Calculated properties

With RPBE, we obtain for the Σ17 (410)[001] symmetric tilt grain boundary in fcc Cu (tension ⊥ GB, T = 0 K, fixed lateral cell, 54-site bicrystal, min. width 3.6 Å, GB–GB distance 12 Å, E_cut 450 eV, ε vs. clean bicrystal length, tension > 0) a normal stress at 0% strain of -0.6 GPa, a normal stress at 3% strain of 3.3 GPa, a normal stress at 6% strain of 6.4 GPa, a normal stress at 9% strain of 9.0 GPa, a normal stress at 12% strain of 11.1 GPa and a normal stress at 12.75% strain of 11.3 GPa.